Relaxed structures from a DFT study of Cl2 adsorbed on bare In0.5Ga0.5As(110)

They can include metastable forms and reference structures, such as a clean host or a free molecule. Learned potentials proposed many of the starting structures, and made any amorphous part.

A slab (As30Cl2Ga15In15), relaxed in r2SCAN+rVV10 with the first 24 atoms held:
62
Lattice="10.1604 0 0 -0.0606 14.3474 0 0 0 26" pbc="T T F"
As 9.29 2.441 5
As 2.495 7.223 5.001
As 5.863 12.005 5.002
As 2.868 0.101 5.187
As 6.235 4.884 5.186
As 9.6 9.665 5.185
In 0.324 0.246 5.726
In 3.692 5.027 5.726
In 7.057 9.808 5.729
Ga 7.025 2.679 5.833
Ga 0.23 7.46 5.834
Ga 3.598 12.243 5.835
As 5.894 1.146 7.337
In 0.028 3.471 7.277
As 9.26 5.927 7.338
In 3.393 8.253 7.279
As 2.467 10.711 7.339
In 6.761 13.036 7.279
Ga 3.418 1.101 7.382
Ga 6.785 5.884 7.382
Ga -0.008 10.668 7.379
As 2.648 3.445 7.492
As 6.013 8.226 7.495
As 9.381 13.01 7.493
As 5.929 4.736 9.427
As 2.48 14.306 9.411
In 6.801 2.26 9.534
As 9.434 2.263 9.514
Ga 3.449 4.688 9.48
In 0.049 7.137 9.466
As 2.676 7.051 9.526
Ga 6.826 9.474 9.478
As 9.314 9.604 9.47
As 6.041 11.832 9.521
In 3.419 11.857 9.488
Ga 0.001 14.267 9.498
As 5.905 8.257 11.427
Ga 0.059 3.468 11.522
As 2.521 3.514 11.451
As 9.316 13.136 11.529
In 3.38 1.046 11.644
As 9.445 5.815 11.58
Ga 3.442 8.22 11.583
As 2.659 10.571 11.644
Ga 6.862 12.962 11.572
As 6.06 0.979 11.728
In 6.816 5.817 11.675
In 0.029 10.659 11.782
Ga 4.004 11.993 13.05
Ga 0.375 7.341 13.109
Ga 7.106 2.679 13.168
In 3.648 5.026 13.219
In 7.149 9.655 13.19
In 9.52 0.278 13.669
As 9.469 2.831 13.743
As 2.699 7.365 13.774
As 6.26 11.996 13.765
As 6.098 4.703 13.978
As 9.571 9.357 14.009
As 3.358 14.153 13.991
Cl 1.319 13.454 14.802
Cl 8.146 14.083 15.591

A slab (As30Cl2Ga15In15), relaxed in r2SCAN+rVV10 with the first 24 atoms held:
62
Lattice="10.1604 0 0 -0.0606 14.3474 0 0 0 26" pbc="T T F"
As 9.29 2.441 5
As 2.495 7.223 5.001
As 5.863 12.005 5.002
As 2.868 0.101 5.187
As 6.235 4.884 5.186
As 9.6 9.665 5.185
In 0.324 0.246 5.726
In 3.692 5.027 5.726
In 7.057 9.808 5.729
Ga 7.025 2.679 5.833
Ga 0.23 7.46 5.834
Ga 3.598 12.243 5.835
As 5.894 1.146 7.337
In 0.028 3.471 7.277
As 9.26 5.927 7.338
In 3.393 8.253 7.279
As 2.467 10.711 7.339
In 6.761 13.036 7.279
Ga 3.418 1.101 7.382
Ga 6.785 5.884 7.382
Ga -0.008 10.668 7.379
As 2.648 3.445 7.492
As 6.013 8.226 7.495
As 9.381 13.01 7.493
As 5.903 4.751 9.397
As 9.291 9.552 9.441
As 2.511 14.334 9.446
In 6.867 2.317 9.458
As 9.488 2.266 9.538
Ga 3.421 4.72 9.47
In 0.039 7.091 9.503
Ga 6.805 9.457 9.506
As 6.038 11.814 9.508
In 3.414 11.856 9.507
Ga 0.025 14.236 9.494
As 2.668 7.074 9.556
As 6.073 0.949 11.542
As 2.555 3.523 11.48
In 6.815 5.957 11.539
As 5.925 8.398 11.544
As 9.269 13.058 11.466
Ga 0.068 3.461 11.588
Ga 3.47 8.271 11.607
Ga 6.805 12.931 11.578
In 3.442 1.043 11.725
As 9.426 5.804 11.671
In -0.022 10.585 11.741
As 2.626 10.598 11.666
Ga 7.287 2.322 13.07
In 0.329 0.19 13.24
Ga 0.26 7.442 13.188
Ga 3.755 12.154 13.169
In 3.389 5.175 13.294
As 5.949 4.361 13.547
In 6.851 9.678 13.674
As 9.536 2.563 13.816
As 6.084 12.204 13.773
As 2.617 7.529 13.855
As 9.46 9.47 14.011
As 2.727 14.208 13.992
Cl 7.043 5.312 15.187
Cl 5.637 8.617 15.453

A slab (As30Cl2Ga15In15), relaxed in r2SCAN+rVV10 with the first 24 atoms held:
62
Lattice="10.1604 0 0 -0.0606 14.3474 0 0 0 26" pbc="T T F"
As 9.29 2.441 5
As 2.495 7.223 5.001
As 5.863 12.005 5.002
As 2.868 0.101 5.187
As 6.235 4.884 5.186
As 9.6 9.665 5.185
In 0.324 0.246 5.726
In 3.692 5.027 5.726
In 7.057 9.808 5.729
Ga 7.025 2.679 5.833
Ga 0.23 7.46 5.834
Ga 3.598 12.243 5.835
As 5.894 1.146 7.337
In 0.028 3.471 7.277
As 9.26 5.927 7.338
In 3.393 8.253 7.279
As 2.467 10.711 7.339
In 6.761 13.036 7.279
Ga 3.418 1.101 7.382
Ga 6.785 5.884 7.382
Ga -0.008 10.668 7.379
As 2.648 3.445 7.492
As 6.013 8.226 7.495
As 9.381 13.01 7.493
As 2.57 0.001 9.45
As 5.907 4.727 9.394
As 9.291 9.556 9.443
In 6.875 2.287 9.472
As 9.496 2.278 9.544
Ga 3.421 4.686 9.493
In 0.046 7.096 9.486
As 2.672 7.056 9.537
Ga 6.805 9.468 9.494
As 6.043 11.84 9.541
In 3.418 11.885 9.487
Ga 0.023 14.254 9.492
As 2.564 3.534 11.512
As 5.889 8.277 11.488
As 9.266 13.101 11.487
As 6.083 1.042 11.607
Ga 0.096 3.449 11.616
In 6.829 5.813 11.586
As 9.446 5.791 11.638
Ga 3.419 8.257 11.59
As 2.644 10.605 11.637
Ga 6.8 13.028 11.605
In 3.458 1.066 11.726
In 0.016 10.643 11.702
Ga 0.303 7.406 13.142
Ga 7.164 2.506 13.225
In 3.669 5.12 13.249
In 7.019 9.828 13.233
Ga 3.705 12.186 13.156
In 0.307 0.258 13.267
As 9.511 2.624 13.816
As 2.644 7.436 13.79
As 6.051 12.17 13.795
As 6.159 4.773 14.006
As 9.484 9.451 13.971
As 2.717 14.235 14
Cl 5.798 2.394 15.151
Cl 5.666 0.444 16.395

A slab (As30Cl2Ga15In15), relaxed in r2SCAN+rVV10 with the first 24 atoms held:
62
Lattice="10.1604 0 0 -0.0606 14.3474 0 0 0 26" pbc="T T F"
As 9.29 2.441 5
As 2.495 7.223 5.001
As 5.863 12.005 5.002
As 2.868 0.101 5.187
As 6.235 4.884 5.186
As 9.6 9.665 5.185
In 0.324 0.246 5.726
In 3.692 5.027 5.726
In 7.057 9.808 5.729
Ga 7.025 2.679 5.833
Ga 0.23 7.46 5.834
Ga 3.598 12.243 5.835
As 5.894 1.146 7.337
In 0.028 3.471 7.277
As 9.26 5.927 7.338
In 3.393 8.253 7.279
As 2.467 10.711 7.339
In 6.761 13.036 7.279
Ga 3.418 1.101 7.382
Ga 6.785 5.884 7.382
Ga -0.008 10.668 7.379
As 2.648 3.445 7.492
As 6.013 8.226 7.495
As 9.381 13.01 7.493
As 5.929 4.778 9.433
As 9.286 9.539 9.434
As 2.524 14.323 9.437
As 9.436 2.193 9.459
In 6.809 2.303 9.5
Ga 3.456 4.7 9.465
In 0.047 7.076 9.486
As 2.67 7.062 9.545
Ga 6.796 9.505 9.488
In 3.438 11.863 9.497
Ga 0.054 14.212 9.502
As 6.069 11.888 9.569
Ga 0.123 3.378 11.399
As 2.554 3.496 11.424
As 5.859 8.38 11.484
As 9.316 13.137 11.532
As 9.359 5.728 11.607
Ga 3.392 8.283 11.604
In 3.434 1.028 11.714
As 6.085 1.075 11.694
In 6.723 5.929 11.69
In -0.023 10.625 11.692
As 2.623 10.631 11.663
Ga 6.857 13.054 11.666
Ga 6.942 2.907 13.046
Ga 0.237 7.354 13.063
In 3.48 5.112 13.209
Ga 3.784 12.17 13.166
In 7.049 9.847 13.272
As 9.295 3.375 13.614
As 2.551 7.435 13.768
As 6.098 12.185 13.842
In 0.351 13.736 13.772
As 5.92 4.84 13.987
As 9.493 9.383 13.957
As 2.859 14.23 14.024
Cl 9.248 1.35 14.826
Cl 9.592 12.397 15.515

A slab (As30Cl2Ga15In15), relaxed in r2SCAN+rVV10 with the first 24 atoms held:
62
Lattice="10.1604 0 0 -0.0606 14.3474 0 0 0 26" pbc="T T F"
As 9.29 2.441 5
As 2.495 7.223 5.001
As 5.863 12.005 5.002
As 2.868 0.101 5.187
As 6.235 4.884 5.186
As 9.6 9.665 5.185
In 0.324 0.246 5.726
In 3.692 5.027 5.726
In 7.057 9.808 5.729
Ga 7.025 2.679 5.833
Ga 0.23 7.46 5.834
Ga 3.598 12.243 5.835
As 5.894 1.146 7.337
In 0.028 3.471 7.277
As 9.26 5.927 7.338
In 3.393 8.253 7.279
As 2.467 10.711 7.339
In 6.761 13.036 7.279
Ga 3.418 1.101 7.382
Ga 6.785 5.884 7.382
Ga -0.008 10.668 7.379
As 2.648 3.445 7.492
As 6.013 8.226 7.495
As 9.381 13.01 7.493
As 5.925 4.769 9.437
As 9.291 9.532 9.434
As 2.497 14.342 9.431
In 6.859 2.312 9.486
As 9.48 2.271 9.533
Ga 3.438 4.68 9.496
In 0.055 7.07 9.501
As 2.687 7.058 9.544
Ga 6.82 9.464 9.479
As 6.027 11.817 9.51
In 3.4 11.891 9.478
Ga 0.013 14.254 9.496
Ga 6.903 13.123 11.416
As 2.526 3.507 11.481
As 5.911 8.319 11.493
As 9.334 13.156 11.523
As 6.066 1.047 11.635
Ga 0.059 3.386 11.64
As 9.442 5.76 11.635
Ga 3.431 8.223 11.622
As 2.572 10.562 11.591
In 3.427 1.05 11.697
In 6.812 5.829 11.702
In 10.103 10.66 11.683
Ga 0.347 7.331 13.135
Ga 3.361 12.239 13.118
Ga 7.165 2.577 13.182
In 3.684 5.006 13.246
In 7.19 9.623 13.34
As 5.829 11.937 13.353
In 0.15 0.068 13.668
As 9.486 2.57 13.828
As 2.688 7.353 13.798
As 6.147 4.641 13.977
As 9.641 9.427 14.03
As 2.717 14.321 13.998
Cl 6.249 13.291 15.013
Cl 9.626 12.864 15.397

A slab (As30Cl2Ga15In15), relaxed in r2SCAN+rVV10 with the first 24 atoms held:
62
Lattice="10.1604 0 0 -0.0606 14.3474 0 0 0 26" pbc="T T F"
As 9.29 2.441 5
As 2.495 7.223 5.001
As 5.863 12.005 5.002
As 2.868 0.101 5.187
As 6.235 4.884 5.186
As 9.6 9.665 5.185
In 0.324 0.246 5.726
In 3.692 5.027 5.726
In 7.057 9.808 5.729
Ga 7.025 2.679 5.833
Ga 0.23 7.46 5.834
Ga 3.598 12.243 5.835
As 5.894 1.146 7.337
In 0.028 3.471 7.277
As 9.26 5.927 7.338
In 3.393 8.253 7.279
As 2.467 10.711 7.339
In 6.761 13.036 7.279
Ga 3.418 1.101 7.382
Ga 6.785 5.884 7.382
Ga -0.008 10.668 7.379
As 2.648 3.445 7.492
As 6.013 8.226 7.495
As 9.381 13.01 7.493
As 5.92 4.774 9.44
As 9.296 9.563 9.446
As 2.512 14.333 9.445
As 9.453 2.24 9.499
In 6.828 2.319 9.474
Ga 3.433 4.692 9.488
In 0.045 7.097 9.489
As 2.67 7.056 9.538
Ga 6.809 9.481 9.485
As 6.055 11.849 9.541
In 3.429 11.871 9.49
Ga 0.028 14.229 9.497
Ga 0.054 3.453 11.491
As 2.528 3.506 11.491
As 5.903 8.305 11.466
As 9.279 13.113 11.513
As 6.101 1.037 11.612
As 9.424 5.787 11.634
Ga 3.44 8.244 11.592
As 2.654 10.591 11.643
Ga 6.809 13.027 11.615
In 3.473 1.055 11.708
In 6.792 5.849 11.705
In 0.027 10.646 11.71
Ga 0.345 7.37 13.134
Ga 7.056 2.578 13.239
In 7.042 9.82 13.231
Ga 3.734 12.162 13.155
In 0.38 0.283 13.254
In 3.669 5.03 13.262
As 9.544 2.658 13.802
As 2.685 7.381 13.784
As 6.074 12.16 13.805
As 6.145 4.694 13.994
As 9.509 9.416 13.96
As 2.772 14.225 14
Cl 7.578 1.246 15.133
Cl 5.868 0.446 16.419

A slab (As30Cl2Ga15In15), relaxed in r2SCAN+rVV10 with the first 24 atoms held:
62
Lattice="10.1604 0 0 -0.0606 14.3474 0 0 0 26" pbc="T T F"
As 9.29 2.441 5
As 2.495 7.223 5.001
As 5.863 12.005 5.002
As 2.868 0.101 5.187
As 6.235 4.884 5.186
As 9.6 9.665 5.185
In 0.324 0.246 5.726
In 3.692 5.027 5.726
In 7.057 9.808 5.729
Ga 7.025 2.679 5.833
Ga 0.23 7.46 5.834
Ga 3.598 12.243 5.835
As 5.894 1.146 7.337
In 0.028 3.471 7.277
As 9.26 5.927 7.338
In 3.393 8.253 7.279
As 2.467 10.711 7.339
In 6.761 13.036 7.279
Ga 3.418 1.101 7.382
Ga 6.785 5.884 7.382
Ga -0.008 10.668 7.379
As 2.648 3.445 7.492
As 6.013 8.226 7.495
As 9.381 13.01 7.493
As 2.561 0.002 9.447
As 5.903 4.742 9.398
As 9.308 9.544 9.437
In 6.863 2.306 9.464
As 9.478 2.274 9.546
Ga 3.418 4.707 9.484
In 0.032 7.071 9.524
As 2.665 7.061 9.533
Ga 6.832 9.465 9.486
As 6.036 11.821 9.52
In 3.409 11.882 9.488
Ga 0.01 14.247 9.496
As 2.506 3.523 11.488
In 6.878 5.896 11.544
As 5.922 8.329 11.484
As 9.274 13.044 11.465
As 6.061 0.978 11.583
Ga 0.016 3.496 11.605
Ga 3.459 8.257 11.566
As 2.622 10.586 11.619
Ga 6.81 12.972 11.576
In 3.426 1.058 11.73
As 9.483 5.858 11.72
In -0.014 10.559 11.747
Ga 7.276 2.361 13.125
Ga 3.702 12.144 13.127
In 0.3 0.203 13.237
In 3.291 5.189 13.302
In 7.052 9.798 13.315
As 5.861 4.369 13.535
Ga 0.267 7.227 13.619
As 9.53 2.571 13.85
As 2.733 7.6 13.8
As 6.039 12.162 13.774
As 9.502 9.469 14.049
As 2.708 14.192 13.982
Cl 6.758 5.501 15.184
Cl 0.081 5.875 15.367
